DFT results

rock-salt tin telluride (Fm-3m), (0001) in-plane biaxial strain of +0.75% by PBEsol -> strain energy per atom 0.732 meV/atom, average in-plane stress (σ_xx + σ_yy)/2 (tensile > 0) 0.506 GPa
BrCl2La (Pm), +3% [100] uniaxial strain by SevenNet-0 (machine-learned potential) -> strain energy per atom 2.072 meV/atom, uniaxial normal stress (compression negative) 0.740 GPa
Cu3Ni2 (C2/m), +2% equibiaxial strain in (001), other strain components zero by MACE-MPA-0 (machine-learned potential) -> strain energy per atom 9.332 meV/atom, average in-plane stress (σ_xx + σ_yy)/2 (tensile > 0) 6.213 GPa
cobalt monoboride (CoB) (Pnma), -2.25% equibiaxial strain in (001), other strain components zero by PBEsol -> strain energy per atom 18.77 meV/atom, average in-plane stress (σ_xx + σ_yy)/2 (tensile > 0) -18.72 GPa
BiCsO3 (Pm-3m), -0.8% [001] uniaxial strain by LDA -> strain energy per atom 0.685 meV/atom, uniaxial normal stress (compression negative) -1.629 GPa
O4TiW (Cmmm), +2.4% [001] uniaxial strain by PET-OMat-S (machine-learned potential) (remark: doubtful: it relaxed to a cell whose proportions differ from the given one's by over 8%) -> strain energy per atom 5.020 meV/atom, uniaxial normal stress (compression negative) 5.735 GPa
Zr2Se3S3, sheet, -2% biaxial strain in its plane by PET-MAD-S 1.6 (machine-learned potential) -> strain energy per atom 6.797 meV/atom, mean in-plane stress (σ_xx + σ_yy)/2 (negative in compression) -2.245 N/m
Al2As2Ga3P3 (R3m), strained +3% in shear between [0001] and [1-100] by PET-OMAD-S+D3(BJ) (machine-learned potential) -> strain energy per atom 2.101 meV/atom, stress in shear 1.067 GPa